DFT results

1. bcc W Σ3 (111)[11̄0] symmetric tilt grain boundary containing Ti solute, one segregated atom for every 0.70 nm² of boundary: PBEsol (remark: the same calculation in r2SCAN missed its lab check) E_seg at the most favorable segregation site, relative to a substitutional site in bulk W (negative if bound) 0.21 eV